Calculated properties

Q: What does DFT-r2SCAN give for Ge$_{3}$MoO$_{8}$ [C2/m, No. 12]?
A: The bulk modulus is 251 GPa.